Simulation summary

Q: What does GLLB-SC give for monoclinic C4H10 (P2_1/c, no. 14) (at 4 GPa)?
A: The effective mass of electrons is 1.92 m₀.

Task: estimate the LDA result for tetragonal CO2 (P4_2/mnm, no. 136) (at 1.5 GPa).
Answer: effective mass of electrons 1.20 m₀

Task: estimate the LDA result for tetragonal Li2CdGeTe4 (I-42m, no. 121) (remark: doubtful).
Answer: effective mass of electrons 0.12 m₀

Q: What does PBEsol give for stannite Cu2ZnSiTe4 (remark: doubtful: the gap is so narrow that the bands may be inverted)?
A: The effective mass of electrons is 0.18 m₀.

Task: estimate the rVV10 result for C8H2F4Se4 (C2/m) (at 4.5 GPa) (remark: doubtful).
Answer: effective mass of electrons 1.60 m₀

Q: What does PBEsol give for monoclinic YLuH2O2S2 (Pm, no. 6) (-1.2% biaxial strain in the (001) plane)?
A: The effective mass of electrons is 1.48 m₀.

Task: estimate the r²SCAN result for rhombohedral Cs2InBiI6 (R3, no. 146) (+0.75% shear strain between [1-100] and [0001]) (remark: doubtful: the result may have an error that comes from the set-up or the analysis).
Answer: effective mass of electrons 0.13 m₀

Q: What does LDA give for half-Heusler TiPtGe?
A: The effective mass of electrons is 0.53 m₀.